Calculated properties

compound; symmetry; case; method; remark; surface energy [J/m2]
(112̄0)-oriented Pb₃Sn₂STe₄ surface; R3m, rhombohedral; 8.9 Å film; LDA; doubtful: it includes the strain energy of another functional's geometry; 0.44
(112̄0)-oriented HfZr₃Sb₂P₂ surface; P3m1, trigonal; 9.5 Å film; AM05; doubtful: it includes the strain energy of another functional's geometry; 1.76
(112̄0)-oriented BaMg₂Ag₄Zn surface; R3̄m, rhombohedral; 11.5 Å film; BEEF-vdW; doubtful: it includes the strain energy of another functional's geometry; 0.62
ZnSnAsSb; Cc; (010) surface, 4.3 Å film; PET-OMAD-S (machine-learned potential); -; 0.49
(100)-oriented SrAuBi₂ surface; P4/nmm, tetragonal; 9.5 Å film; GGA-PBEsol; -; 0.52
MoIr2; Pnma; (100) surface, 9.5 Å film; HSEsol; doubtful: it includes the strain energy of another functional's geometry; 3.65
(112̄0)-oriented MgCuAs surface; P3m1, trigonal; 4.1 Å film; GGA-PBEsol; -; 0.85
(101)-oriented tetragonal triuranium silicide surface; -; 4.8 Å film; PET-OMat-S (machine-learned potential); -; 1.52
(010)-oriented SrPdNiAl₅ surface; Imm2, orthorhombic; 10.8 Å film; GGA-PBEsol; -; 1.43
(001)-oriented TiMnO₄ surface; P2/c, monoclinic; 4.9 Å film; r2SCAN+rVV10; not the ground state; 1.55
(101)-oriented Ag₉Cu surface; P4/mmm, tetragonal; 11.3 Å film; HSE; doubtful: it includes the strain energy of another functional's geometry; 0.93
Mg4Sc3Ag; P4/mmm; (110) surface, 7.4 Å film; r²SCAN; -; 1.10